formula; system; functional; remark; lower bound on the imaginary frequency of the transition state [cm^-1]
(0001) surface of β-Si3N4 terminated by NH2 (6.0 nm⁻²) and NH (6.0 nm⁻²); "etch step (*N)2(*NH)Hf(NH2) + HCl(g) → (*N)2(*NH)HfCl + NH3(g) (HCl replacing NH2; Hf in place of the reacting Si atom; the site also has a dative bond to *NH), computational cell spanning 1.50 nm² in the surface plane"; r2SCAN+rVV10; "the saddle covers only a later part of the step; the saddle may be that of another motion; so low a frequency is only rough"; 142
α-cristobalite SiO2(101) at a hydroxyl coverage of 4.9 nm⁻² (one OH per silanol Si); "reaction In-O-H* + SiH3(NiPr2) → In-O-SiH3* + HNiPr2 (next cycle's ligand exchange; following O-H* + InMe3 → O-InMe2* + CH4 and then O-InMe2* + H2O → O-InMe(OH)* + CH4 and then O-InMe(OH)* + H2O → O-In(OH)2* + CH4; the grafted In is bonded to one O and one OH of the surface), calculated in a cell of 1.63 square nanometers"; r2SCAN+rVV10; the starting surface has a lower form; 632
clean (110) facet of GaAs; "etch step (*As)2(*AsH)GaCl → the surface without it + GaCl(g) (GaCl leaving; once the site has reacted with 1 HCl), computational cell spanning 1.35 nm² in the surface plane"; r2SCAN+rVV10; "a structure isn't fully relaxed; it's only for a move to another site; the saddle may be that of another motion; so low a frequency is only rough"; 131
bare monoclinic WO3(001); etch step HF(g) → F (on 1 W) + H (on 1 O) (HF splitting its H-F bond, starting over W and O), 1.08 nm² cell; r2SCAN+rVV10; -; 284
Si0.5Ge0.5(100) terminated by Si(OH)–Ge(H) dimers, on alternate sides of the row; etch step (*Ge)(*GeH)(*Si)Si(OH) + HF(g) + HF(g) → (*Ge)(*GeH)(*Si)SiF + HF(g) + H2O(g) (HF replacing OH, with a second HF as the proton's relay), bonded neighbors of one Si in the initial state: O (1.66 Å), Si (2.37 Å), Ge (2.39 Å), Ge (2.46 Å), lateral cell area 1.22 nm²; r2SCAN+rVV10; one random arrangement of the alloy; 268
pristine bixbyite In2O3(111); etch step ClF3(g) → ClF2 (on 1 In and 1 O) + F (on 2 In) (ClF3 breaking its Cl-F bond), computational cell spanning 1.78 nm² in the surface plane; r2SCAN+rVV10; so low a frequency is only rough; 124
bare anatase TiO2(101); "reaction Ti(NMe2)3* → Ti(NMe2)2* + NMe2* (further dissociation; following Ti(NMe2)4 → Ti(NMe2)3* + NMe2*; the grafted Ti is bonded to three O of the surface), 1.16 nm² cell"; r2SCAN+rVV10; so low a frequency is only rough; 70
clean InP(110); "reaction Sb(CH3)3(g) → Sb(CH3)2* + CH3* (dissociative adsorption; Sb(CH3)2 goes to the P atom and CH3 to the In atom) at two top atoms that face each other across a trough (bare In and bare P), 1.47 nm² cell"; r2SCAN+rVV10; so low a frequency is only rough; 113
clean monoclinic ZrO2(-111); reaction GaMe3 → GaMe2* + Me* (dissociative adsorption), calculated in a cell of 1.33 square nanometers; r2SCAN+rVV10; "the saddle may be that of another motion; so low a frequency is only rough"; 36
Si(111) with a monolayer of H (one on each outermost Si atom); "etch step (*Si)2SiI2 → the surface without it + SiI2(g) (SiI2 leaving; once the site has reacted with 1 HI), computational cell spanning 1.15 nm² in the surface plane"; r2SCAN+rVV10; "the saddle may be that of another motion; so low a frequency is only rough"; 28
amorphous Si2N2O terminated with 1.7 NH2, 3.4 OH and 3.4 NH groups per nm²; "etch step (*O)2Si(OH)2 + H2O(g) + H2O(g) → (*O)Si(OH)3 + *OH + H2O(g) (H2O breaking the Si-O back bond, with a second H2O as the proton's relay; once the site has reacted with 1 H2O), initial coordination shell of the reacting Si: 4 O at 1.61, 1.62, 1.64 and 1.65 Å, scissile bond 1.65 Å, supercell area 1.18 nm²"; r2SCAN+rVV10; "one patch of a glass that a learned potential made; one site of one small amorphous model; the reference surface relaxed to a lower form; the surface is metastable, as it has a lower form; so low a frequency is only rough"; 95
bare monoclinic HfO2(-111); reaction GaMe3 → GaMe2* + Me* (dissociative adsorption), 1.31 nm² cell; r2SCAN+rVV10; "the saddle may be that of another motion; so low a frequency is only rough"; 40